First-principles data

| formula | space group | system | functional | remark | result |
|---|---|---|---|---|---|
| rearranged form of fluorinated wurtzite ZnO(10-10), with F | - | recoil ejection of O from the surface, 7.284 eV primary knock-on atom O, 1.73 Å deeper than the outermost atom, 3 O–Zn bonds to the slab, directed along the normal toward vacuum, 1.34 nm² cell, 0 K, one simulation | r2SCAN molecular dynamics | - | highest force resisting the escape of O from the surface 4.93 eV/Å; outward normal displacement of O at peak force 1.15 Å; θ$_{exit}$ (from the surface normal, as the O comes clear) 28 deg; lateral KE of the ejected O as it comes clear 0.08 eV; slab kinetic energy at the moment of O escape 0.32 eV; greatest atomic displacement in the substrate at the instant the recoiling O escapes 0.43 Å |
| interstitial O defect in the near-interface region of a SiO$_2$/4H-SiC(11-20) stack | - | located 0.0 Å inside the amorphous SiO$_2$ layer from interface 1, coordinated by 3 Si at charge +2 and by 2 Si at charge -2, Fermi level set to the 4H-SiC VBM, chemical potential from the O$_2$ molecule | HISS | one site in one model; includes a wider rearrangement of the stack; the defect moves or rebonds away from this site; its depth differs with its charge; not checked against measurements | formation energy for a defect charge of +2 -3.63 eV; formation energy for a defect charge of +1 -2.04 eV |
| the reaction N2H4* → 2 NH2* on Ir(211) precovered with 1.6 acac per nm² | - | 1.82 nm² cell, acac: acetylacetonate | harmonic transition-state theory on rev-vdW-DF2 | this method missed its lab check on clean surfaces' barriers; the layer has a lower arrangement that the search missed; the layer rearranges into a higher form than its reference, and a lower one may exist; the search may have missed a lower arrangement of the layer | common logarithm of the rate constant of the back reaction in s⁻¹ per site, at 300 °C and unit coverages -8.1 |
| the first intermediate in the aqueous cleavage of the Si-Si bond of SiH(OSiH3)2-SiH3 (a cluster model of silicon's native oxide) by NH2O⁻ | - | 3 further explicit waters, etchant at 1 mol/L, associative path; at this point: adduct | ωB97M-V/SMD//B3LYP-D4 | - | Wiberg bond order (WBO) of the silicon–silicon bond to the leaving group 0.89; partial charge on the central Si from IAO population analysis 1.21 e; partial charge on the leaving silicon from intrinsic atomic orbital analysis 0.29 e |
| reaction HfCp2Cl2* → HfCpCl2* + (Cp)* on Si-terminated HfSi(210) (axes b < c < a) | - | - | harmonic transition-state theory on RPBE//rev-vdW-DF2 | DFT didn't follow the whole path | log10(k$_1$/s⁻¹), forward step, T = 200 °C 2.9; log10(k$_1$/s⁻¹), forward step, T = 300 °C 4.7; log10(k$_1$/s⁻¹), forward step, T = 400 °C 5.9; common logarithm of the rate constant of the back reaction in s⁻¹ per site, at 300 °C and unit coverages -2.2; base-10 logarithm of the reactive sticking coefficient at 300 °C -12.2 |
| In-Ga-Zn oxide (amorphous, 10:1:1 metal atomic ratio) | - | O atom (bonded to 3 In and 1 Ga; 3.84 Å from the defect) at an O vacancy (charge 0; the missing O was bonded to 2 Ga and 1 Zn; nearest metals Ga at 1.5 Å, Ga at 1.7 Å, Zn at 2.1 Å, Ga at 3.2 Å and In at 3.5 Å) | LAK on r2SCAN geometries | such values missed their lab check; a learned potential made the glass; it may ionize in a larger cell; the sign means little, as η is near 1 | ¹⁷O quadrupolar coupling constant C_Q 2.24 MHz |
| the aqueous cleavage of the Ge-Ge bond of Ge(GeH3)3-GeH3 (a cluster model of germanium) by water (helped by NH3) | - | 3 further explicit waters, etchant at 1 mol/L, direct path with no adduct | LC-ωPBE-D3(BJ)/SMD//B3LYP-D4 | this method missed its lab check; the change with temperature is unreliable; ωB97M-V's barriers for Ge and SiGe are far above those from measured etch rates | log10 of the Eyring rate constant per bond (s⁻¹) at 80 °C and 1 M etchant -11.4 |
| Nb$_4$N$_3$ | I4/mmm, tetragonal | Mn diffusion via vacancies, at a Nb lattice site with a paired Nb vacancy, rich limits bounded by the pure elements or by spontaneously forming vacancies, no competing compounds included | optB86b-vdW on r2SCAN geometries | the same calculation in r2SCAN missed its lab check; diffusion in real samples may be far faster | activation energy of diffusion with equilibrium vacancies, Nb-rich 5.15 eV; activation energy of diffusion with equilibrium vacancies, N-rich 3.14 eV |
| Y-substituted wurtzite AlN (33.3% cation-site substitution) | - | Al$_{32}$Y$_{16}$N$_{48}$ SQS (one configuration), (0001) film strained biaxially by -2%, homogeneous +P to -P or reverse switching through the layered hexagonal structure | DFT (PBEsol) | - | P$_{sp}$ (half the switching charge along c) 116.5 μC cm⁻² |
| rearranged form of amorphous InGaZnO4 with OH, then modified (added HF: 5.2 per nm²) | - | recoil ejection of Zn(OH2) from the surface, kick along the outward normal to the group Zn(OH2) as a whole, which has 2 Zn-O and 2 Zn-F bonds to the surface and whose Zn lies 2.09 Å below the highest atom, 1.16 nm² cell at 0 K | r2SCAN+rVV10 on r2SCAN geometries | not checked against measurements; a learned potential made the glass | energy to remove a neutral Zn(OH$_2$) fragment to infinity without any relaxation 10.41 eV |
| breaking of the Si–O bond (Si(OH)$_2$-O in ring Si(OH)$_2$O(SiH$_2$O)$_4$, cluster model of SiO$_2$) by H$_3$PO$_4$ and H$_3$O⁺ in aqueous solution | - | 3 additional explicit water molecules, 1 M preassociated etchant, associative pathway | ωB97M-V/SMD//B3LYP-D4 | this method missed its lab check | Gibbs free energy of activation ΔG‡ at 25 °C for the greatest climb from the reactants or any previously reached minimum 64.9 kJ/mol; log10 of the Eyring rate constant per bond (s⁻¹) at 25 °C and 1 M preassociated etchant 1.4 |
| Ru | P6_3/mmc | F-O pair (F off-centre on a vacant Ru site and interstitial O), periodic simulation cell of 96 sites | RPBE on rescaled r2SCAN geometries | not checked against measurements; may include binding to the vacancy beside F; the interaction reaches far, so further shells and periodic images may matter; only an order of magnitude, with no vibrational entropy | log₁₀ K$_{pair}$ at 100 °C (dilute-limit equilibrium ratio of pair concentration to the product of isolated-solute concentrations, all per host atom) 27.4; log₁₀ K$_{pair}$ at 400 °C (dilute-limit equilibrium ratio of pair concentration to the product of isolated-solute concentrations, all per host atom) 15.0 |
| a 4-atom Nb cluster on bare GaN(10-10) | - | lowest form found, unreacted with the surface | rev-vdW-DF2 | the same calculation in r2SCAN+rVV10 missed its lab check; the program warned about an electronic state; the flat form isn't level | E$_b$/n relative to isolated gas-phase atoms (positive = bound) 5.85 eV |
| Sr-doped polar orthorhombic Hf$_{0.5}$Zr$_{0.5}$O$_2$ (Pca2₁) with Sr on 6.25% of cation sites and charge-compensating vacancies on 3.12% of O sites | - | (111) film, 0% biaxial strain, Hf$_{15}$Zr$_{15}$Sr$_2$O$_{62}$ SQS cell, homogeneous polarization switching via Pbcm with O crossing the cation planes | r2SCAN meta-GGA | not checked against measurements | transition-state energy for polarization switching, relative to the initial polar state 141.1 meV per formula unit; total energy change on polarization reversal with the dopant configuration frozen 0.7 meV per formula unit; P$_{sp}$ (half the switching charge along c) 63.6 μC cm⁻² |
| In-Ga-Zn oxide (amorphous, 1:2:1 metal atomic ratio) | - | O atom (bonded to 1 Ga and 2 Zn; 2.84 Å from the defect) at interstitial H (charge +1; as a hydroxyl; nearest metals Ga at 2.5 Å, Zn at 2.5 Å, Zn at 2.6 Å, In at 2.8 Å and Ga at 3.0 Å) | HSE06 on r2SCAN geometries | such values missed their lab check; a learned potential made the glass | ¹⁷O quadrupolar coupling constant C_Q 5.42 MHz |
| magnesium and tantalum co-doped GaN, hexagonal BN-like polymorph with planarity enforced, 8.33% and 4.17% of cation sites respectively | - | stress-free, Ga$_{42}$Mg$_4$Ta$_2$N$_{48}$ SQS supercell, one configuration | r2SCAN+rVV10 | - | mean net Bader charge of Ga 1.70 e; mean net Bader charge of Mg 1.71 e; mean net Bader charge of Ta 2.55 e; mean net Bader charge of N -1.74 e |
| amorphous phase of GeSe$_2$ | - | one triplet O2 molecule, one amorphous cell, at the diffusion path's bottleneck, nearest atom 2.46 Å from its center in the gas-free matrix, minimum penetrant–matrix distance O–Se 2.88 Å | r2SCAN on r2SCAN+rVV10 geometries | not checked against measurements; a learned potential made the glass; the search can miss sites where the gas takes an electron or reacts; the top is approximate, as no saddle converged | overall permeation barrier along the optimal minimum-energy path (MEP) through the glass, referenced to the isolated gas species 0.56 eV; diffusion energy barrier ΔE$_{diff}$ (top of the easiest pathway through the glass, with the lowest-energy site as zero) 0.64 eV |
| otherwise clean GaP(110) | - | reaction AsH3(g) + CH3* → AsH2* + CH4(g) (exchange with a surface group; the molecule's H atom bonds to the surface group's C atom, and the rest of the molecule stays on the surface) at a surface Ga atom, a neighbouring P bears H, 1.25 nm² cell | r2SCAN+rVV10 | its k-points omit Γ, so the gap may be too wide | slab HOMO energy vs. vacuum before reaction -5.62 eV; slab LUMO energy relative to vacuum before the reaction step -3.71 eV; energy of the slab's highest occupied state with respect to vacuum after reaction and desorption of any gaseous byproduct -5.74 eV |
| bare monoclinic HfO2(-111) | - | surface Hf atom (bonded to 6 O, and to Cl of the adsorbate; 1.3 Å below the adsorbate-free surface's top heavy atom; one of 4 alike) beside the adsorbed product of the step ZrCl4 → ZrCl3* + Cl*, coverage 0.76 per nm² | PBEsol ΔSCF on r2SCAN+rVV10 geometries | its lab check passed, but had no case like this; its calibration, in a metal, may not carry over; the product may have lower forms; less sure for a transition metal in a compound | binding energy E$_b$ of the hafnium 4f7/2 level with respect to the vacuum level of the surface without adsorbates (calibrated to one measured line) 21.39 eV |
| (111) surface of germanium with every outermost atom terminated by a single hydrogen atom | - | etch step (*Ge)SiF3 + H2O(g) → *GeH + SiF3(OH)(g) (H2O breaking the last Si-Ge back bond), in-plane cell area of 1.25 nm² | HSE06-D3(BJ)//r2SCAN+rVV10 with a ωB97M-V cluster correction | r2SCAN+rVV10 missed its lab check on barriers | E(TS) − E(adsorbed reactants) 1.55 eV; transition-state energy minus the sum of the isolated reactant energies 1.35 eV; reverse barrier from the adsorbed products 2.33 eV; largest forward energy span between any two states of the reaction profile, including desorption 1.55 eV |
| hexagonal La$_2$O$_3$ | P-3m1, trigonal | substitutional Cr impurity at the La site, total magnetic moment 3 μB for q = 0 and 4 μB for q = -1 | HISS | - | total mass-weighted distortion ΔQ (0/-1) 9.10 amu^½ Å; maximum ionic displacement between the 0 and -1 charge states 0.89 Å |
| monoclinic ZrO$_2$ | P2$_1$/c, monoclinic | pair made of a substitutional Sc impurity at the Zr site and a substitutional Ta impurity at the Zr site, charge -1, spin 1/2, about C1 symmetry, nucleus: Zr with 7 O at 2.06 to 2.26 Å, 3.47 Å from the atom with the most spin | DD-PBE0 on HSE06 geometries | hardly checked against measurements for such a metal; the isotropic part is numerically unsure by about 3 MHz; the isotropic part lacks core polarization | a$_{iso}$(⁹¹Zr) -5.30 MHz |
| silicon monovacancy near the interface of Si$_2$N$_2$O with the (001) face of silicon | - | in Si, d = 7.8 Å from interface 1, site CN = 4 (Si), E$_F$ − E$_V$(Si) = 0, referenced to Si | HISS | one site in one model; a nearby site is lower; a lower state of another sort isn't counted; not checked against measurements | formation energy for a defect charge of +2 4.14 eV; formation energy for a defect charge of +1 4.15 eV; formation energy for a defect charge of 0 4.52 eV; formation energy for a defect charge of -1 5.44 eV; formation energy for a defect charge of -2 6.79 eV |
| gaseous Mo((CH3)3CN)2(CH3NCH2)(N(CH3)2) | - | - | ωB97M-V//ωB97X-D3(BJ) | - | ground-state multiplicity 2 |